Computed values

the aqueous cleavage of the Si-Ge bond of SiH2F-GeH3 (a cluster model of SiGe) by F⁻, 3 further explicit waters, etchant at 1 mol/L, associative path; r2SCAN-D4/SMD//B3LYP-D4 (remark: this method missed its lab check; in ωB97M-V/SMD it lies below a neighboring minimum, so is no barrier from that side); Gibbs free energy of TS2 (Si–O bond formation) relative to the separated reactants at 25 °C: 38.2 kJ/mol
Si–Si bond scission by OH⁻ in water for the silicon model cluster SiF3–SiH3, extra explicit waters: 3, etchant: 1 M, mechanism: associative; r2SCAN-D4/SMD//B3LYP-D4 (remark: this method missed its lab check; in ωB97M-V/SMD it lies below a neighboring minimum, so is no barrier from that side); free energy of the second transition state (2 hydrogen transfers) with respect to the isolated reactants at 25 °C: 2.1 kJ/mol
the aqueous cleavage of the Si-H bond of Si(SiH3)(PH2)(OH)-H (a cluster model of silicon with phosphorus) by F⁻, 3 further explicit waters, etchant at 1 mol/L, associative path; PBE0-D3(BJ)/SMD//B3LYP-D4 (remark: this method missed its lab check; no saddle was found, so a constrained structure stands in for it); Gibbs free energy of TS2 (Si–H bond cleavage) relative to the separated reactants at 25 °C: 81.7 kJ/mol
breaking of the Ge-Sn bond in a cluster model of GeSn, Ge(OH)3-SnH3, on reaction with HF in the aqueous phase, extra explicit waters: 3, etchant: 1 M, mechanism: associative; LC-ωPBE-D3(BJ)/SMD//B3LYP-D4 (remark: this method missed its lab check; the vibrations don't confirm a saddle); Gibbs free energy of TS2 (Ge–Sn bond cleavage) relative to the separated reactants at 25 °C: 144.6 kJ/mol
oxidation of the Ge–Ge bond in the germanium cluster model GeF3–GeH3 by HO2⁻ in aqueous solution, stepwise oxidative pathway, 1 M etchant, 3 added explicit waters; r2SCAN-D4/SMD//B3LYP-D4 (remark: this method missed its lab check; in ωB97M-V/SMD it lies below a neighboring minimum, so is no barrier from that side); Gibbs free energy of TS2 (Ge–O bond formation) relative to the separated reactants at 25 °C: -34.5 kJ/mol; G_rel of the 4th TS (2 hydrogen transfers, 25 °C, zero at separated reactants): -10.9 kJ/mol
Si-O bond breaking by acid hydrolysis (H3O⁺, aqueous) in the Si(OH)2F-OSiH3 cluster model of SiO2, extra explicit waters: 4, etchant: 1 M, mechanism: associative; ωB97M-V/SMD//B3LYP-D4 (remark: this method missed its lab check; in ωB97M-V/SMD it lies below a neighboring minimum, so is no barrier from that side; probably too high, as the hydronium must stay beside the bond); G(TS2) − G(separated reactants) for H transfer at 25 °C: 60.7 kJ/mol
breaking of the Si-Ge bond in a cluster model of SiGe, SiH2(OH)-Ge(GeH3)3, on reaction with HF in the aqueous phase, extra explicit waters: 3, etchant: 1 M, mechanism: associative; LC-ωPBE-D3(BJ)/SMD//B3LYP-D4 (remark: this method missed its lab check; in ωB97M-V/SMD it lies below a neighboring minimum, so is no barrier from that side); Gibbs free energy of TS2 (Si–Ge bond cleavage) relative to the separated reactants at 25 °C: 72.2 kJ/mol
the aqueous cleavage of the Ge-Ge bond of GeH2(GeH3)-GeH3 (a cluster model of germanium) by water, 3 further explicit waters, in pure water, direct path with no adduct; ωB97M-V/SMD//B3LYP-D4 (remark: this method missed its lab check; in ωB97M-V/SMD it lies below a neighboring minimum, so is no barrier from that side); G(TS2) − G(separated reactants) for H transfer at 25 °C: 151.3 kJ/mol
aqueous-phase reaction of F⁻ with SiH(SiH3)(OH)-SiH3 (Si cluster model) that breaks the Si-Si bond, extra explicit waters: 3, etchant: 1 M, mechanism: associative; DLPNO-CCSD(T)/CBS//B3LYP-D4 plus ωB97M-V/SMD solvation (remark: this method missed its lab check; no saddle was found, so a constrained structure stands in for it); Gibbs free energy of TS2 (Si–Si bond cleavage) relative to the separated reactants at 25 °C: 63.8 kJ/mol
the aqueous cleavage of the Si-N bond of Si(NH2)2F-NHSiH3 (a cluster model of silicon nitride) by acid hydrolysis with H3O⁺, 6 further explicit waters, etchant at 1 mol/L, associative path; ωB97M-V/SMD//B3LYP-D4 (remark: this method missed its lab check; in ωB97M-V/SMD it lies below a neighboring minimum, so is no barrier from that side); free energy of the second transition state (2 hydrogen transfers) with respect to the isolated reactants at 25 °C: -17.3 kJ/mol; free energy of the fifth transition state (hydrogen transfer) with respect to the isolated reactants at 25 °C: -51.0 kJ/mol
scission by HF(aq) with H3PO4(aq) of the Si–N bond in the Si(OH)3-NHSiH3 cluster model of SiN_x, 3 extra explicit H2O, [preassociated etchant] = 1 M, associative mechanism; ωB97M-V/C-PCM//B3LYP-D4 (remark: this method missed its lab check; in ωB97M-V/SMD it lies below a neighboring minimum, so is no barrier from that side); Gibbs free energy of TS2 (Si–N bond cleavage) relative to the separated reactants at 25 °C: -6.0 kJ/mol
the aqueous cleavage of the Si-Ge bond of Si(OSiH3)2(GeH3)-GeH3 (a cluster model of SiGe under its native oxide) by water, 3 further explicit waters, in pure water, direct path with no adduct; ωB97M-V/C-PCM//B3LYP-D4 (remark: this method missed its lab check; in ωB97M-V/SMD it lies below a neighboring minimum, so is no barrier from that side); G(TS2) − G(separated reactants) for H transfer at 25 °C: 52.3 kJ/mol
Si-O bond-breaking step for hydridosilsesquioxane (cluster model SiH2(OH)-OSiH3) reacting with F⁻ in water, extra explicit waters: 3, etchant: 1 M, mechanism: associative; PBE0-D3(BJ)/SMD//B3LYP-D4 (remark: this method missed its lab check; no saddle was found, so a constrained structure stands in for it); Gibbs free energy of TS2 (Si–O bond cleavage) relative to the separated reactants at 25 °C: 57.1 kJ/mol
breaking of the Sn-O bond in a cluster model of SnO2, Sn(OH)3-OSn(OH)3, on reaction with H3PO4 in the aqueous phase, 3 extra explicit H2O, [etchant] = 1 M, incoming ligand coordinates to the metal first; LC-ωPBE-D3(BJ)/SMD//B3LYP-D4 (remark: this method missed its lab check; in ωB97M-V/SMD it lies below a neighboring minimum, so is no barrier from that side; includes the metal's uptake of water; the metal may hold too few waters; forms with a further bridge, which can be much lower, were left out); free energy of the second transition state (2 hydrogen transfers) with respect to the isolated reactants at 25 °C: -49.9 kJ/mol; relative Gibbs energy of TS3 (Sn-O scission, 25 °C, separated reactants = 0): -58.4 kJ/mol
aqueous Ga(OH)2(H2O)-AsH2 + OH⁻ reaction (Ga–As cleavage, GaAs cluster model), no further explicit waters, etchant at 1 mol/L, hydrolysis; PBE0-D3(BJ)/SMD//B3LYP-D4 (remark: this method missed its lab check; in ωB97M-V/SMD it lies below a neighboring minimum, so is no barrier from that side; includes the metal's uptake of water; the metal may hold too few waters; with so few waters the separated reactants lie too high, so the etchant seems too reactive); G(TS2) − G(separated reactants) for H transfer at 25 °C: -26.7 kJ/mol
breaking of the Si-N bond by H2F3⁻(aq) in SiN_x modeled as the cluster Si(NH2)3-N(SiH3)2, extra explicit waters: 3, etchant: 1 M, mechanism: associative; ωB97M-V/SMD//B3LYP-D4 (remark: this method missed its lab check; in ωB97M-V/SMD it lies below a neighboring minimum, so is no barrier from that side); G(TS2) − G(separated reactants) for H transfer at 25 °C: -0.4 kJ/mol
the aqueous cleavage of the Si-O bond of Si(OH)F2-OSiH3 (a cluster model of SiO2) by F⁻, 2 further explicit waters, etchant at 1 mol/L, associative path; DLPNO-CCSD(T)/CBS//B3LYP-D4 plus ωB97M-V/SMD solvation (remark: this method missed its lab check; in ωB97M-V/SMD it lies below a neighboring minimum, so is no barrier from that side); Gibbs free energy of TS2 (Si–O bond formation) relative to the separated reactants at 25 °C: 6.5 kJ/mol
the aqueous cleavage of the Si-N bond of Si(NH2)2-NH in the ring Si(NH2)2NH(SiH2NH)3 (a cluster model of silicon nitride) by HF, 3 further explicit waters, etchant at 1 mol/L, associative path; ωB97M-V/C-PCM//B3LYP-D4 (remark: this method missed its lab check; in ωB97M-V/SMD it lies below a neighboring minimum, so is no barrier from that side); free energy of the second transition state (2 hydrogen transfers) with respect to the isolated reactants at 25 °C: 17.6 kJ/mol; free energy of the Si–N bond-breaking transition state TS4 relative to the isolated reactants at 25 °C: 8.5 kJ/mol
breaking of the Si-O bond in a cluster model of SiO2, Si(OH)3-OSiH3, on reaction with HF in the aqueous phase, extra explicit waters: 4, etchant: 1 M, mechanism: associative; LC-ωPBE-D3(BJ)/SMD//B3LYP-D4 (remark: this method missed its lab check; in ωB97M-V/SMD it lies below a neighboring minimum, so is no barrier from that side); G(TS2) − G(separated reactants) for H transfer at 25 °C: 43.2 kJ/mol; relative Gibbs energy of TS3 (Si-O scission, 25 °C, separated reactants = 0): 46.3 kJ/mol
aqueous cleavage of the Si-O bond of SiF2-O in the ring SiF2O(SiH2O)4 (a cluster model of SiO2) by water, in neat water with 3 additional explicit waters, associative route; ωB97M-V/SMD//B3LYP-D4 (remark: this method missed its lab check; in ωB97M-V/SMD it lies below a neighboring minimum, so is no barrier from that side); G(TS2) − G(separated reactants) for H transfer at 25 °C: 16.7 kJ/mol; relative Gibbs energy of the third transition state (hydrogen transfer, 25 °C, separated reactants = 0): 37.7 kJ/mol; free energy of the Si–O bond-breaking transition state TS4 relative to the isolated reactants at 25 °C: 39.8 kJ/mol
aqueous cleavage of the Si-Si bond of SiH-Si across the dimer of a nine-atom cage cut from Si(100) and capped with H (a cluster model of silicon) by HF, direct mechanism with no adduct intermediate, 3 additional explicit waters, etchant concentration 1 mol/L; ωB97M-V/C-PCM//B3LYP-D4 (remark: this method missed its lab check; in ωB97M-V/SMD it lies below a neighboring minimum, so is no barrier from that side); G(TS2) − G(separated reactants) for H transfer at 25 °C: 92.0 kJ/mol
the aqueous oxidation of the Ga-As bond of Ga(OH)2(H2O)-AsH2 (a cluster model of GaAs) by Br2, 3 further explicit waters, etchant at 1 mol/L, multistep oxidation; LC-ωPBE-D3(BJ)/SMD//B3LYP-D4 (remark: this method missed its lab check; no saddle was found, so a constrained structure stands in for it; in ωB97M-V/SMD it lies below a neighboring minimum, so is no barrier from that side; includes the metal's uptake of water; the metal may hold too few waters); Gibbs free energy of TS2 (As–Br bond formation) relative to the separated reactants at 25 °C: -158.6 kJ/mol
the aqueous oxidation of the Ge-Si bond of GeH(SiH3)F-SiH3 (a cluster model of SiGe) by H2O2, 3 further explicit waters, etchant at 1 mol/L, multistep oxidation; LC-ωPBE-D3(BJ)/SMD//B3LYP-D4 (remark: this method missed its lab check; no saddle was found, so a constrained structure stands in for it); Gibbs free energy of TS2 (Ge–Si bond cleavage) relative to the separated reactants at 25 °C: 112.6 kJ/mol
HF-induced Si–O scission of Si(NHSiH3)2(OH)-OSiH3 (SiON cluster model) in water, extra explicit waters: 3, etchant: 1 M, mechanism: associative; ωB97M-V/SMD//B3LYP-D4 (remark: this method missed its lab check; in ωB97M-V/SMD it lies below a neighboring minimum, so is no barrier from that side); G(TS2) − G(separated reactants) for H transfer at 25 °C: 40.0 kJ/mol